First-principles data

1. MgCd2HgS4 (Pm), +2.4% uniaxial strain along [001]: r²SCAN softest optical mode frequency at q = 0 (negative if unstable) 28.10 1/cm, average high-frequency dielectric constant 5.475, directionally averaged long-wavelength refractive index 2.340
2. Y2O2Te (I4/mmm), -1.6% biaxial strain in the (110) plane: r²SCAN softest optical mode frequency at q = 0 (negative if unstable) 67.99 1/cm, mean κ_lat (T = 300 K) 5.433 W/(m K), κ_ph(300 K) perpendicular to the c axis 7.063 W/(m K), Tr(κ_L)/3 at room temperature with zero isotopic mass variance 5.469 W/(m K)
3. Pd3Cu5 (Cmmm): MEAM (force field) softest optical mode frequency at q = 0 (negative if unstable) 88.29 1/cm
4. BaNiSnGe2 (I4mm): HSE softest optical mode frequency at q = 0 (negative if unstable) 88.21 1/cm
5. K2Na4BiAs (Pmm2): HSE softest optical mode frequency at q = 0 (negative if unstable) 42.56 1/cm
6. ordered Cs0.5Rb0.5I (P4/mmm): r²SCAN softest optical mode frequency at q = 0 (negative if unstable) 39.89 1/cm
7. ScMoN3 (Cmcm), at the lattice parameters of YMoN3: GGA-PBEsol softest optical mode frequency at q = 0 (negative if unstable) 78.91 1/cm
8. FeRu3Al4 (P4/mmm), at the lattice parameters of FeNi3Al4: HSE (remark: doubtful) softest optical mode frequency at q = 0 (negative if unstable) 103.6 1/cm
9. MnFe2Co3 (P4/mmm), (110) in-plane biaxial strain of +1.2%: MEAM (force field) softest optical mode frequency at q = 0 (negative if unstable) 137.0 1/cm
10. HgCd4SSe4 (R3m), at the lattice parameters of HgZn4SSe4: PET-OMAD-S (machine-learned potential) softest optical mode frequency at q = 0 (negative if unstable) -34.12 1/cm
11. ordered Hf0.5Zr0.5Ag (P4mm): r²SCAN softest optical mode frequency at q = 0 (negative if unstable) 115.9 1/cm
12. RuGaGe (F-43m): PET-OMat-S (machine-learned potential) softest optical mode frequency at q = 0 (negative if unstable) 165.0 1/cm
13. Ag2ZnGeTe4 (I-42m): PET-OMat-S (machine-learned potential) softest optical mode frequency at q = 0 (negative if unstable) 35.29 1/cm
14. Sn9Si (R3m): PET-MAD-S 1.6 (machine-learned potential) softest optical mode frequency at q = 0 (negative if unstable) 27.32 1/cm
15. Na2PbCdCl6 (R3), +0.5% [1-100] uniaxial strain: GGA-PBEsol softest optical mode frequency at q = 0 (negative if unstable) 59.21 1/cm, average high-frequency dielectric constant 3.505, directionally averaged long-wavelength refractive index 1.872
16. D022 NbAl3, (110) in-plane biaxial strain of -0.8%: GGA-PBEsol softest optical mode frequency at q = 0 (negative if unstable) 178.3 1/cm
17. IrGe (P213): HISS softest optical mode frequency at q = 0 (negative if unstable) 102.8 1/cm
18. GaMoO4F (P4/nmm), under 12 GPa: GGA-PBEsol softest optical mode frequency at q = 0 (negative if unstable) -153.0 1/cm
19. Pb2GeS2Se (I4/mmm): GGA-PBEsol softest optical mode frequency at q = 0 (negative if unstable) -70.68 1/cm
20. Si (Ia-3), -1.5% [001] uniaxial strain: MACE-MPA-0 (machine-learned potential) softest optical mode frequency at q = 0 (negative if unstable) 114.9 1/cm
21. CuSeO3 (P-1), under 6 GPa: rVV10 (remark: not the ground state) softest optical mode frequency at q = 0 (negative if unstable) 77.44 1/cm
22. Al3PAsSb (C222), -3% uniaxial strain along [010]: r²SCAN softest optical mode frequency at q = 0 (negative if unstable) 80.64 1/cm, mean κ_lat (T = 300 K) 30.34 W/(m K), Tr(κ_L)/3 at room temperature with zero isotopic mass variance 30.85 W/(m K)
23. In2Al2PAs3 (R3m), +1.12% shear deformation between [1-100] and [11-20]: r²SCAN softest optical mode frequency at q = 0 (negative if unstable) 44.77 1/cm
24. InAlSb2 (R3m), +1.6% uniaxial strain along [11-20], other dimensions held: PET-OMAD-S (machine-learned potential) softest optical mode frequency at q = 0 (negative if unstable) 30.71 1/cm